Computed values

Within PBEsol+SOC, Ag3BiSe4 [I-42m] is found to have a phonon energy below which half of the resistivity at 77 K lies of 3.9 meV. La2PdCuGe4 [Amm2] was studied in r2SCAN, where its phonon energy below which half of the resistivity at 77 K lies equals 10 meV. platinum silicide [I4/mcm] was studied in r2SCAN, where its phonon energy below which half of the resistivity at 77 K lies equals 9.1 meV. CaNb2Ru3 [P4/mmm] was studied in r2SCAN, where its phonon energy below which half of the resistivity at 77 K lies equals 17 meV. SrPtSi [P213] was studied in r2SCAN, where its phonon energy below which half of the resistivity at 77 K lies equals 9.5 meV. Nb4NiP [P4/mcc] was studied in r2SCAN, where its phonon energy below which half of the resistivity at 77 K lies equals 17 meV. Within r2SCAN, Ti4CN [P21/c] is found to have a phonon energy below which half of the resistivity at 77 K lies of 26 meV. Within PBEsol+SOC, A15 Mo3Os is found to have a phonon energy below which half of the resistivity at 77 K lies of 12 meV. Within r2SCAN, Y3GaN [Pm-3m] is found to have a phonon energy below which half of the resistivity at 77 K lies of 16 meV. Within r2SCAN, La2Ni2Zn [Immm] is found to have a phonon energy below which half of the resistivity at 77 K lies of 8.6 meV. α-pentatantalum trisilicide was studied in r2SCAN, where its phonon energy below which half of the resistivity at 77 K lies equals 14 meV. Cr3Si-type Nb3Si was studied in r2SCAN, where its phonon energy below which half of the resistivity at 77 K lies equals 15 meV. PtTe [R-3m] was studied in r2SCAN, where its phonon energy below which half of the resistivity at 77 K lies equals 8.2 meV. Li2AgSn2 [I41/amd] was studied in PBEsol+SOC, where its phonon energy below which half of the resistivity at 77 K lies equals 8.0 meV. Heusler Cu2HfAl [Fm-3m] was studied in PBEsol+SOC, where its phonon energy below which half of the resistivity at 77 K lies equals 7.9 meV. HfMoAs [P-62m] was studied in r2SCAN, where its phonon energy below which half of the resistivity at 77 K lies equals 15 meV. Within r2SCAN, Zr3O [R-3c] is found to have a phonon energy below which half of the resistivity at 77 K lies of 16 meV. Within r2SCAN, La5PtSe4 [I4/mmm] is found to have a phonon energy below which half of the resistivity at 77 K lies of 7.4 meV. VWMo [I4mm] was studied in r2SCAN, where its phonon energy below which half of the resistivity at 77 K lies equals 19 meV. Within r2SCAN, hafnium tritelluride [P21/m] is found to have a phonon energy below which half of the resistivity at 77 K lies of 11 meV. Ta4C3 [R3m] was studied in r2SCAN, where its phonon energy below which half of the resistivity at 77 K lies equals 16 meV. Within r2SCAN, PtGe2 [Pnnm] is found to have a phonon energy below which half of the resistivity at 77 K lies of 9.8 meV. Pt5AlP [P4/mmm] was studied in PBEsol+SOC, where its phonon energy below which half of the resistivity at 77 K lies equals 6.9 meV. Within r2SCAN, PrAuIn [P-62m] is found to have a phonon energy below which half of the resistivity at 77 K lies of 8.1 meV.